DFT results

With harmonic transition-state theory on optB88-vdW//rev-vdW-DF2, we obtain for the Langmuir–Hinshelwood reaction O* + H₂O* → 2 OH* on Co(0001) (remark: the same calculation in rev-vdW-DF2 missed its lab check on barriers) a log10 of the site-normalized backward rate constant in s⁻¹ at unit coverages, 300 °C of 8.2.
With r2SCAN ΔSCF on r2SCAN+rVV10 geometries, we obtain for a Cl atom (bonded to Ta, and to Al of the surface; Cl-Ta 2.62 Å, Cl-surface Al 2.19 Å) of intact adsorbed TaCl5 on amorphous Al2O3 with 7.2 F per nm² (coverage 0.90 per nm²) (remark: its lab check passed, but had no case like this; one small patch, and a learned potential made the glass; the surface is metastable, as it has a lower form; a bond of the surface opens) a binding energy E_b of the chlorine 2p3/2 level with respect to the vacuum level of the surface without adsorbates (calibrated to one measured line) of 206.06 eV.
Calculations on BaAu [Pnma] (r2SCAN structure, axes b < c < a) with HSE06 hybrid DFT yield an average Fermi velocity of 5.01 ×10⁵ m/s.
Calculations on a free-standing fluorite-type CeO₂ (Fm-3m) nanosheet with (111) faces and 8 cation layers (bare) with one-shot HSE06 on r2SCAN+rVV10 orbitals and geometries (remark: not checked against measurements; the k-mesh can miss a band edge) yield a VBM depth below the mean vacuum level of the two faces of 7.18 eV.
With B2GP-PLYP-D3(BJ)//ωB97X-D3(BJ), we obtain for the gas-phase dissociative electron attachment e⁻ + SH(OEt) → S(OEt) + H⁻ (remark: not checked against measurements) an E_th (thermochemical, 0 K) of 2.63 eV.
Calculations on an In atom (neighbours O at 2.11, 2.13, 2.17, 2.17, 2.23 and 2.36 Å; nearest metal Zn at 2.92 Å; 5.3 Å from the defect) at an O vacancy (charge +1; the missing O was bonded to 2 In and 1 Ga; nearest metals Ga at 1.9 Å, In at 2.2 Å, In at 2.3 Å, Zn at 2.9 Å and In at 3.7 Å) in amorphous In-Ga-Zn oxide (In:Ga:Zn = 1:2:1) with HSE06 on r2SCAN geometries (remark: not checked against measurements; a learned potential made the glass; this method's Ga and In couplings were 30 to 70% too small in two measured radicals; the isotropic part lacks core polarization; this form is never the stable one in HSE06) yield a ¹¹⁵In hyperfine tensor average (A_xx + A_yy + A_zz)/3 of 56.7 MHz, a ¹¹⁵In hyperfine interaction along the principal axis of weakest coupling of 54.0 MHz, a ¹¹⁵In A-tensor principal value (middle by absolute value) of 54.4 MHz and a principal hyperfine parameter A_ii of ¹¹⁵In (largest in magnitude) of 61.6 MHz.
Calculations on a substitutional Ta impurity at the Hf site (Ta_Hf) in ferroelectric orthorhombic hafnium dioxide (net spin 1 μB at charge -2 and 0 μB at charge -3, in a metastable form at charge -3) with HISS (remark: one charge is never the lowest (negative U); this method missed its lab check) yield a triple acceptor level (-2/-3) above E_v of 6.10 eV and a triple acceptor level (-2/-3) below E_c of 0.86 eV.
Calculations on the reaction BuCN → C5H8N* + H* (by C-H scission, on the surface's metal atoms; BuCN = pentanenitrile) on pristine (100) surface of TiN (1.16 nm² cell, gas at 10 Pa) with transition-state theory on r2SCAN+rVV10 (remark: this method missed its lab check on sticking probabilities) yield an Arrhenius activation energy of the surface reaction starting from the adsorbed state at 250 °C of 1.19 eV, a log10 of the pre-exponential factor for the reaction from the adsorbed state in s⁻¹ at 250 °C of 12.6, a common logarithm of the forward reaction rate coefficient (per second, from the adsorbed state) at 250 °C of 1.1, a log10 k_r (reverse reaction, k_r in s⁻¹) at 250 °C of 0.7 and a log10 of the reactive uptake coefficient at 250 °C of -7.1.
Calculations on a complex of a N monovacancy and a substitutional Li impurity at the Ga site (V_N–Li_Ga) in wurtzite gallium(III) nitride (net spin 0 μB at charge +1 and 1 μB at charge 0) with DD-r2SCAN (remark: one charge is never the lowest (negative U); such barriers missed their lab check, and real ones can be far lower) yield a nonradiative electron capture barrier in the Marcus approximation, charge state +1 before capture of 0.30 eV, a classical hole capture barrier at charge 0 from the configuration coordinate diagram of 0.14 eV and a Marcus barrier for hole capture in charge state 0 of 0.08 eV.
Calculations on glide on (112) with slip vector 1/2[11-1] in nickel monoaluminide (NiAl) [Pm-3m, cubic] with LDA on r2SCAN geometries (remark: not checked against measurements) yield a γ_usf with in-plane atomic positions held fixed and relaxation along the plane normal of 959 mJ/m² and a generalised stacking fault energy at complete slip, with relaxation restricted to the normal direction of 1018 mJ/m².
With rev-vdW-DF2, we obtain for a parallel bilayer of PtS2 on HfS2 in AbC AbC stacking (sites lettered from the bottom, anions in capitals, strained to a common lattice) (remark: not checked against measurements) a potential step (top vacuum minus bottom vacuum) of -124.4 mV, an in-plane rigid-layer mode frequency of 20.7 cm⁻¹ and an interlayer breathing frequency ω_LB in the rigid-layer model of 31.3 cm⁻¹.
Calculations on an isolated pair of neutral Pd and Pt atoms (lowest electronic state found, spin-unrestricted) with scalar-relativistic r2SCAN yield a net number of unpaired electrons at 2.2 Å of 2.
Calculations on the reactant complex (RC) for TiF₄ + HN(CH₃)₂ → Ti(N(CH₃)₂)F₃ + HF (protolysis, gas phase) (singlet) with ωB97M-V//ωB97X-D3(BJ) (remark: not checked against measurements) yield an enthalpy change from the free reactants at 298 K of -92.7 kJ/mol.
With r2SCAN+rVV10, we obtain for Ru(EtCp)2 adsorbed on Ge(100)-(2×1), with one Cl on each dimer atom (coverage 0.78 per nm², intact) (remark: not checked against measurements; the gap nearly closes, so it's sensitive to the cell and method) an adsorption energy (negative if bound) of -0.70 eV.
Calculations on an In atom (bonded to 5 O; to 6 O without the defect; 2.58 Å from the defect) at interstitial H (charge -1; as a hydroxyl; nearest metals In at 2.6 Å, Zn at 2.6 Å, In at 2.6 Å, Zn at 2.7 Å and In at 2.9 Å) in amorphous In-Zn-O with In:Zn = 1:1 with r2SCAN meta-GGA (remark: such values missed their lab check, which had only other elements; a learned potential made the glass; it may ionize in a larger cell; metals trap two of the electrons, and in HSE06 such forms are almost never as stable as charge +1) yield a ¹¹⁵In quadrupole coupling C_Q (eQV_zz/h) of -154 MHz and a quadrupolar asymmetry parameter η_Q of 0.87.
Calculations on an O atom (bonded to 3 In and 1 Zn at 2.04 to 2.24 Å) in amorphous In-Zn oxide (In:Zn = 2:1) (defect-free, quenched sample 1) with r2SCAN with semicore states (remark: such values missed their lab check; a learned potential made the glass) yield an electric quadrupole coupling constant C_Q of the O-17 nucleus of 2.86 MHz.
Calculations on aqueous hydrolysis of the silicon–nitrogen bond by H2O in silicon nitride modeled as the SiH(OH)₂-NHSiH₃ cluster (3 further explicit waters, in pure water, direct path with no adduct) with ωB97M-V/SMD//B3LYP-D4 (remark: this method missed its lab check) yield an E_elec(RC) rel. to isolated reactants of -37.4 kJ/mol, an electronic energy of the transition state relative to the separated reactants (Si-O forms, Si-N breaks and 3 H transfers) of 42.8 kJ/mol and a ΔE_elec of the product complex vs. separated reactants of -69.8 kJ/mol.
With HSE06 hybrid DFT, we obtain for the P21/c monoclinic phase of HfO₂ with Ga dopants on 9.38% of cation sites and P co-dopants on 9.38% (stress-free, one quasi-random Hf26Ga3P3O64 cell) (remark: not checked against measurements) an ε_∞ (mean) of 4.04.
Calculations on N on O's site next to interstitial H in alpha-quartz SiO2 [P3221] (in its lowest form at each charge) with DD-r2SCAN (remark: the supercell may bias an open shell's anisotropy; not checked against measurements) yield a lowest eigenvalue of the elastic dipole tensor in charge state +1, with the Fermi level at the VBM (positive for lattice expansion) of -1.1 eV, a middle eigenvalue of the elastic dipole tensor, charge state +1, E_F at the valence band maximum (positive for lattice expansion) of 0.0 eV and a P_1 in the +1 charge state for E_F = E_v (elastic dipole principal values ordered P_1 ≥ P_2 ≥ P_3, positive for dilatation of the crystal) of 2.5 eV.
With PBE0-D3(BJ)/SMD//B3LYP-D4, we obtain for the aqueous Si(OSiH₃)₂(OH)-OSiH₃ + H₂O₂ reaction (Si–O cleaved, etchant O–O bond preserved, SiO₂ cluster model) (3 further explicit waters, etchant at 1 mol/L, associative path) (remark: this method missed its lab check) a Gibbs free energy of association of the separated reactants into the reactant complex at 25 °C of 21.5 kJ/mol, a relative Gibbs energy of intermediate 1 (adduct, 25 °C, separated reactants = 0) of 73.3 kJ/mol, a Gibbs free energy of the second transition state (H transfer) relative to the separated reactants at 25 °C of 85.6 kJ/mol, a Gibbs free energy change from the separated reactants to the second intermediate, an adduct, at 25 °C of 86.8 kJ/mol, a TS3 free energy vs. free reactants (Si-O bond rupture, 25 °C) of 91.5 kJ/mol and a ΔG(separated reactants → product complex) at 25 °C of 42.4 kJ/mol.
With rev-vdW-DF2, we obtain for the reaction CN* → C* + N* on Al-terminated θ-CuAl2(001) (remark: not checked against measurements; the surface itself rearranges) a reaction energy for separately adsorbed reactants and products of -0.84 eV.
Calculations on the gas-phase reaction e + MoO₂(NH₂)₂ → MoO(NH₂)₂ + O⁺ + 2e with B2GP-PLYP-D3(BJ)//ωB97X-D3(BJ) (remark: not checked against measurements; a ground state's spin is unsure) yield an E_th (thermochemical, 0 K) of 20.59 eV.
Calculations on the reaction RuCl2(PMe3)2* → RuCl2(PMe3)2(g) at the added Ru atom (originally bonded to 3 Ru) on Ru(0001) with an adatom (1.57 nm² cell) with r2SCAN+rVV10 (remark: not checked against measurements; a state may be metastable; its electronic state is in doubt) yield an etch product desorption energy of 3.99 eV.
With r2SCAN meta-GGA, we obtain for H interstitial at the (114)[1-10] symmetric tilt GB in C11b WSi₂ (most stable interstitial site, one solute atom per 0.82 nm²) (remark: not checked against measurements) an energy change on segregation from an interstitial site in bulk WSi₂ (negative if energetically favourable) of -1.04 eV.
With HSE06-D3//r2SCAN+rVV10, we obtain for MoF₆/monolayer MoS₂, freestanding (coverage 0.72 per nm², intact) (remark: not checked against measurements; the gap nearly closes, so it's sensitive to the cell and method) an adsorption energy (negative if bound) of -0.43 eV.
Calculations on a substitutional Si impurity at the N site (Si_N) in Ti₂AlN [P6₃/mmc, hexagonal] with r2SCAN meta-GGA yield a Bader charge on Si of -1.48 e, a magnetic moment on the Si atom of 0.0 Bohr magnetons, a V_rel of 17.3 Å³ and a minimum Si-Ti distance of 2.28 angstrom.
With ωB97M-V//r2SCAN+rVV10, we obtain for the reaction N-H* + Si2Cl6 → N-SiCl3* + SiHCl3 on amorphous Si3N4 with 4.3 NH2 and 4.3 NH per nm² (1.16 nm² cell) (remark: r2SCAN+rVV10 missed its lab check on barriers; a higher saddle may lie on the way; includes a surface proton's move; its edge-sharing tetrahedra may be unusually reactive; one patch of a glass that a learned potential made; the slab has a lower form) a barrier height measured from the adsorbed state of 0.82 eV.
With DFT (PBEsol), we obtain for wurtzite Al0.75Sc0.25N with La on 8.33% of the cation sites ((0001) film at -2% biaxial strain, one quasi-random Al32Sc12La4N48 cell, single domain) (remark: not checked against measurements) a piezoelectric tensor element e33 of 2.02 C/m², a piezoelectric tensor element e31 of -0.72 C/m², a piezoelectric tensor element e15 of -0.60 C/m² and an effective thin-film piezoelectric coefficient e31,f of -1.72 C/m².
With rev-vdW-DF2, we obtain for the reaction SiHN(CH₃)₂* → N(CH₃)₂* + SiH* on Si-terminated IrSi(011) (axes b < a < c) (remark: this method missed its lab check) a forward barrier E_a,fwd, referenced to the adsorbed reactant of 0.72 eV.
With r2SCAN meta-GGA, we obtain for ordered Zn-for-Ga substitution (1 per 8 Ga sites) in gallium(III) arsenide (GaAs) [F-43m, cubic] (neutral Ga7ZnAs8 cell of symmetry F-43m, in shear on (111) along [11-2], other stresses relaxed) a volume strain ε_V under 21% applied shear strain of -0.9 %, a volume strain ε_V under 24.5% applied shear strain of -1.4 %, a volume strain ε_V under 28% applied shear strain of -1.8 %, a volume strain ε_V under 31.5% applied shear strain of -2.3 %, a volume strain ε_V under 35% applied shear strain of -2.8 % and a volume strain ε_V under 38.5% applied shear strain of -3.5 %.
With HSE06-D3(BJ)//r2SCAN+rVV10, we obtain for the reaction Ru(dmbd)(CO)3 → Ru(dmbd)(CO)2* + CO (Ru(dmbd)(CO)3 = tricarbonyl(2,3-dimethylbutadiene)ruthenium) on w-CoO(0001) with a bridging OH density of 5.7 × 10¹⁴ cm⁻² (Co native oxide model) (1.40 nm² cell) (remark: not checked against measurements) a reaction energy before product desorption, relative to the separated reactants of 0.30 eV, an energy of the separated products relative to the separated reactants of 0.38 eV and an energy of desorption of the volatile product of 0.08 eV.
Calculations on single Ni atom on suspended pristine single-layer h-BN, 2% biaxial tension applied (where it lands, in a periodic sheet of 72 atoms) with r2SCAN+rVV10 yield a HOMO level, with the atom-side vacuum level as zero of -4.16 eV and a LUMO level, with the atom-side vacuum level as zero of -2.61 eV.